compound & symmetry & system & theory & remark & result \\
\hline
IrRhGe$_4$ & I4$_1$/amd & (010) surface plane, 8.3 Å thin film & HSE03+SOC & doubtful: it includes the strain energy of another functional's geometry & surface formation energy 1.13 J m-2 \\
Mo$_3$N$_2$ & R-3c & (10-11) surface plane, 4.2 Å thin film & HSE03 & - & E$_{vac}$ − E$_F$ 3.78 eV \\
Al$_2$PAs & Pmn2$_1$ & - & PET-OMAD-S (machine-learned potential) & - & volume per atom 21.6 A^3/atom \\
Sc$_2$HfB$_6$ & P6/mmm & neutral missing boron atom, pure-element reservoirs, 27-atom supercell & DFT-HSE06 & doubtful: it includes the strain energy of another functional's geometry & formation enthalpy 4.06 eV \\
AgIn12Bi6 & R-3 & - & DFT-PBEsol & - & lowest optical phonon frequency at Γ (imaginary shown as negative) 11.52 cm^-1 \\
Cr3GaTiSe8 & R3m & neutral Ga interstitial, 26-atom cell & r2SCAN+rVV10 & doubtful: the moment doesn't fit the electron count, so bands are partly filled on this k-mesh & net spin magnetization integrated over the cell 18.74 μ_B; largest single-site spin moment (m$_{max}$) 3.042 μ_B \\
TaW & P-1 & (100) surface plane, 10.5 Å thin film & DFT-PBEsol & - & surface formation energy 3.44 J m-2 \\
V5Ru6Si & Cmmm & (010) surface, 12.7 Å film & DFT-PBEsol & - & density of states within about 0.2 eV of the Fermi energy 1.038 states/eV per atom \\
Zn$_2$SnS$_4$ & P-42m & - & PET-MAD-S 1.6 (machine-learned potential) & - & volume per atom 22.3 A^3/atom \\
chalcopyrite zinc tin arsenide & - & tantalum on the zinc site, 1 in every 8 substituted & PET-OMat-S (machine-learned potential) & - & energy of substitution 1.98 eV \\
SnMoTe$_4$ & P-6m2 & neutral antisite tellurium on the tin sublattice, pure-element reservoirs, 24-atom supercell & r2SCAN+rVV10 & doubtful & formation enthalpy 0.42 eV \\
Zr$_3$GeO$_8$ & I-42m & tungsten on the germanium site, 1 in every 4 substituted & DFT-HSE06 & - & calculated largest E$_g$ near the Fermi energy 2.821 eV; calculated ε(lowest unoccupied) − ε(highest occupied) 2.316 eV; net spin magnetization integrated over the cell 2 μ_B; largest single-site spin moment (m$_{max}$) 1.024 μ_B \\
CdHg$_3$Zn$_2$S$_6$ & P3m1 & neutral missing sulfur atom (site 1 of 6), pure-element reservoirs, 36-atom supercell & r2SCAN+SOC & doubtful: it includes the strain energy of another functional's geometry & formation enthalpy 1.89 eV \\
TiPt$_5$P & P4/mmm & tellurium on the phosphorus site, 1 in every 4 substituted & DFT-PBEsol & - & density of states within about 0.4 eV of the Fermi energy 0.678 states/eV per atom \\
Rh8Pd & I4/mmm & (100) surface, 8.0 Å film & DFT-PBEsol & - & surface formation energy 2.86 J m-2 \\
In$_3$GaSe$_2$S$_2$ & Pm & - & rev-vdW-DF2 & - & volume per atom 26.9 A^3/atom \\
HfPtS$_2$Se$_2$ & P-3m1 & neutral antisite platinum on the sulfur sublattice, 24 atoms/cell & GW (G0W0@HSE06) & - & calculated largest E$_g$ near the Fermi energy 1.813 eV; calculated ε(lowest unoccupied) − ε(highest occupied) 1.813 eV \\
La$_2$RuPd & Fm-3m & (110) surface plane, 5.0 Å thin film & DFT-r2SCAN & - & density of states within about 0.2 eV of the Fermi energy 0.619 states/eV per atom \\
Sn$_4$GeS$_5$Se$_5$ & - & neutral missing sulfur atom (site 2 of 5) in a sheet, 30 atoms/cell & N12 & doubtful & E$_{vac}$ − E$_{VBM}$ 5.91 eV \\
tin ditelluride (SnTe$_2$) & P-3m1 & - & optPBE-vdW & - & ΔE$_f$ -0.12 eV atom⁻¹ \\
RbK3Au2P2 & Pm & neutral gold-on-rubidium antisite, 32-atom cell & DFT-HSE06 & - & calculated largest E$_g$ near the Fermi energy 1.542 eV; calculated ε(lowest unoccupied) − ε(highest occupied) 1.542 eV \\
TaCo$_2$Al & Fm-3m & manganese on the tantalum site, 1 in every 8 substituted & DFT-r2SCAN & - & energy of substitution 0.47 eV \\
hcp iron & P6$_3$/mmc & substitutional titanium dopant, 1 in every 36 substituted & GAM & doubtful: the cells may be in different spin or electronic states, so their differences needn't come from the stated change & net spin magnetization integrated over the cell 88.06 μ_B \\
Sc3Pt2Sn3 & P-62m & - & WC & - & density of states within about 0.2 eV of the Fermi energy 0.480 states/eV per atom \\